{"formula": "(2×1)-reconstructed silicon (100) surface with one chlorine atom bonded to each dimer atom", "case": "one impact of a neutral 50 eV Xe atom, at normal incidence onto a 0 K slab, aimed 0.1 Å from the highest Si, flight line 0.75 Å from Cl (1.9 Å above the top) and 0.10 Å from Si (at the top), depth below the top host atom, heights above it negative", "xc": "r²SCAN molecular dynamics", "remark": "one trajectory, not a mean", "depth of the projectile (at 1.3 fs) [Å]": -5.88, "depth of the projectile (at 8.9 fs) [Å]": -5.23, "depth of the projectile (at 16.5 fs) [Å]": -4.58, "depth of the projectile (at 24.2 fs) [Å]": -3.93, "depth of the projectile (at 32.7 fs) [Å]": -3.29, "depth of the projectile (at 43.6 fs) [Å]": -2.63}
{"formula": "fluorinated monoclinic HfO2(-111), with 18.3 F per nm², after adding 3.1 HF per nm²", "case": "one impact of a neutral 25 eV Ar atom, at normal incidence onto a 0 K slab, aimed 0.1 Å from the highest Hf, flight line 0.82 Å from F (1.7 Å above the top) and 0.10 Å from Hf (at the top), depth below the top host atom, heights above it negative", "xc": "r²SCAN molecular dynamics", "remark": "one trajectory, not a mean", "depth of the projectile (at 53 fs) [Å]": -1.62, "depth of the projectile (at 64.9 fs) [Å]": -1.77, "depth of the projectile (at 76.9 fs) [Å]": -1.97, "depth of the projectile (at 88.9 fs) [Å]": -2.17}